Calculated properties

We ran BEEF-vdW on rescaled rev-vdW-DF2 geometries on one carbon atom replacing silicon 4.2 Å into CsCl-type RuSi from the (110) facet terminated by ruthenium and silicon (C relaxes off the site) (remark: the same calculation in rev-vdW-DF2 missed its lab check on pure metals) and found that its formation energy of substitutional C at the Si site with respect to CH₄(g) − 2 H₂(g) and Si(s) is 4.16 eV.
When Ge in place of one Rh atom 1.2 Å below the Rh(110) surface is calculated with rev-vdW-DF2 (remark: this method missed its lab check on pure metals), the Ge_Rh defect formation energy with chemical potentials from solid Ge and solid Rh is -1.17 eV and the impurity segregation energy, E(this site) − E(same site type 5.2 Å deep) is -0.44 eV.
When a substitutional Ni atom in the top layer of W(100) is calculated with BEEF-vdW on rescaled rev-vdW-DF2 geometries (remark: the same calculation in rev-vdW-DF2 missed its lab check on pure metals), the substitutional incorporation energy of Ni from its ferromagnetic elemental solid, with the displaced W placed in solid W is -0.76 eV and the impurity segregation energy, E(this site) − E(same site type 4.6 Å deep) is -1.93 eV.
When Zn in place of one Ir atom 0.8 Å below the Si-terminated IrSi(011) surface (axes b < a < c) is calculated with rev-vdW-DF2 (remark: this method missed its lab check on pure metals), the Zn_Ir defect formation energy with chemical potentials from solid Zn and solid Ir is 0.48 eV.
When Ge in place of one Sc atom 4.9 Å below the Al/Sc-terminated Al3Sc(111) surface is calculated with BEEF-vdW on rescaled rev-vdW-DF2 geometries (remark: the same calculation in rev-vdW-DF2 missed its lab check on pure metals), the Ge_Sc defect formation energy with chemical potentials from solid Ge and solid Sc is 3.02 eV.
When substitutional Ge at the Ti site 4.2 Å below the Al-terminated γ-TiAl(110) surface (indices of the four-atom cell) is calculated with r2SCAN+rVV10 on rescaled rev-vdW-DF2 geometries (remark: the same calculation in rev-vdW-DF2 missed its lab check on pure metals; the slab may have a lower magnetic state), the Ge_Ti defect formation energy with chemical potentials from solid Ge and solid Ti is 0.17 eV.
When Al in place of one Mo atom 2.3 Å below the stepped Mo(321) surface is calculated with rev-vdW-DF2 (remark: this method missed its lab check on pure metals), the Al_Mo defect formation energy with chemical potentials from solid Al and solid Mo is -0.45 eV and the impurity segregation energy, E(this site) − E(same site type 4.0 Å deep) is 0.04 eV.
When substitutional B at a site 2.5 Å below the Cu(110) surface is calculated with BEEF-vdW on rescaled rev-vdW-DF2 geometries (remark: the same calculation in rev-vdW-DF2 missed its lab check on pure metals), the reaction energy of B-for-Cu substitution by BH₃ gas, with 3/2 H₂(g) and solid Cu as by-products is 0.92 eV.